Within r2SCAN+rVV10, monoclinic SrCu2F6 [C2/c] is found to have a net moment of 0.0 μB/atom.
Within r2SCAN meta-GGA, CuCr5S8 [I-4m2] is found to have a net moment of 1.1 μB/atom.
Within r2SCAN meta-GGA, trigonal BaTa3Zn5 [P-3m1] is found to have a net moment of 0.0 μB/atom.
monoclinic Ba5GeN2 [Pm] was studied in r2SCAN meta-GGA, where its net moment equals 0.0 μB/atom.